Calculated properties

When HfSSe (P3m1) (+2% biaxial strain in the (0001) plane, other dimensions held) is calculated with PBE+D3(BJ), the wavenumber of the lowest-lying optical phonon at the Brillouin zone centre (negative if imaginary) is 106.2 1/cm.

We ran GGA-PBE on HgCdTe2 (P3m1) and found that its wavenumber of the lowest-lying optical phonon at the Brillouin zone centre (negative if imaginary) is 21.56 1/cm.

When Mg4SSeTe2 (P-42m) (+1% biaxial strain in the (001) plane) is calculated with GGA-PBEsol, the wavenumber of the lowest-lying optical phonon at the Brillouin zone centre (negative if imaginary) is 55.33 1/cm, the ⟨ε∞⟩ is 5.150 and the polarization-averaged long-wavelength refractive index is 2.269.

When SnTa3Te6 (P6_3/mcm) is calculated with MACE-MPA-0 (machine-learned potential), the wavenumber of the lowest-lying optical phonon at the Brillouin zone centre (negative if imaginary) is 17.58 1/cm.

When Sn3Ge5Se7Te (Pm) is calculated with LDA, the wavenumber of the lowest-lying optical phonon at the Brillouin zone centre (negative if imaginary) is 28.15 1/cm.

We ran MACE-MPA-0 (machine-learned potential) on β-lithium aluminide (+2% biaxial strain in the (111) plane, other dimensions held) and found that its wavenumber of the lowest-lying optical phonon at the Brillouin zone centre (negative if imaginary) is 232.7 1/cm.

When CdZnO2 (Pmc21) (+0.75% biaxial strain in the (010) plane) is calculated with PBE+D3(BJ), the wavenumber of the lowest-lying optical phonon at the Brillouin zone centre (negative if imaginary) is 60.61 1/cm.

We ran revPBE+D3(BJ) on a 2D sheet of germanium (Ge) and found that its wavenumber of the lowest-lying optical phonon at the Brillouin zone centre (negative if imaginary) is -139.9 1/cm.

We ran LDA on Pb2SSe (Pmmn) (at 1.5 GPa) and found that its wavenumber of the lowest-lying optical phonon at the Brillouin zone centre (negative if imaginary) is 27.00 1/cm.

We ran MACE-MPA-0 (machine-learned potential) on Ta2Cu2P3Cl3 (Amm2) and found that its wavenumber of the lowest-lying optical phonon at the Brillouin zone centre (negative if imaginary) is 21.47 1/cm.

We ran PET-OMat-S (machine-learned potential) on TaNbCN (Pmm2) (+2.4% biaxial strain in the (010) plane) and found that its wavenumber of the lowest-lying optical phonon at the Brillouin zone centre (negative if imaginary) is 155.6 1/cm.

We ran PET-MAD-S 1.6 (machine-learned potential) on Al2GaInSb4 (P-4m2) and found that its wavenumber of the lowest-lying optical phonon at the Brillouin zone centre (negative if imaginary) is 41.85 1/cm.

When AlGaN2 (R-3m) is calculated with GGA-PBEsol, the wavenumber of the lowest-lying optical phonon at the Brillouin zone centre (negative if imaginary) is 135.2 1/cm.

When GaAl5P3As3 (Cm) is calculated with PET-MAD-S 1.6 (machine-learned potential), the wavenumber of the lowest-lying optical phonon at the Brillouin zone centre (negative if imaginary) is 65.36 1/cm.

We ran PW91 on wurtzite SiGe (P6_3mc) (+2% uniaxial strain along [1-100]) and found that its wavenumber of the lowest-lying optical phonon at the Brillouin zone centre (negative if imaginary) is 66.37 1/cm.

We ran MACE-MPA-0 (machine-learned potential) on KBiHf2O6 (Amm2) and found that its wavenumber of the lowest-lying optical phonon at the Brillouin zone centre (negative if imaginary) is 39.19 1/cm.

When FeSc2CaO6 (R-3) is calculated with MACE-MPA-0 (machine-learned potential), the wavenumber of the lowest-lying optical phonon at the Brillouin zone centre (negative if imaginary) is 136.3 1/cm.

When Ir2WNbO8 (Pm) is calculated with MACE-MPA-0 (machine-learned potential) (remark: doubtful: it relaxed to a cell whose proportions differ from the given one's by over 8%), the wavenumber of the lowest-lying optical phonon at the Brillouin zone centre (negative if imaginary) is -110.9 1/cm.

We ran GGA-PBE on a 2D sheet of Tl2ClI (+3% biaxial strain in its plane) and found that its wavenumber of the lowest-lying optical phonon at the Brillouin zone centre (negative if imaginary) is -50.06 1/cm.

We ran MACE-MPA-0 (machine-learned potential) on cubic TiSnO3 (Pm-3m) and found that its wavenumber of the lowest-lying optical phonon at the Brillouin zone centre (negative if imaginary) is -196.0 1/cm.

We ran SevenNet-0 (machine-learned potential) on Zr3SrBa2O9 (Cmmm) and found that its wavenumber of the lowest-lying optical phonon at the Brillouin zone centre (negative if imaginary) is -66.21 1/cm.

When 2H-tungsten disulphide (P6_3/mmc) is calculated with SevenNet-l3i5+D3(BJ) (machine-learned potential), the wavenumber of the lowest-lying optical phonon at the Brillouin zone centre (negative if imaginary) is 20.18 1/cm.

We ran MACE-MPA-0 (machine-learned potential) on Ga5In3N8 (Pm) and found that its wavenumber of the lowest-lying optical phonon at the Brillouin zone centre (negative if imaginary) is 92.32 1/cm.

When Al2YLaO6 (P4/mmm) is calculated with GGA-PBEsol, the wavenumber of the lowest-lying optical phonon at the Brillouin zone centre (negative if imaginary) is -78.99 1/cm.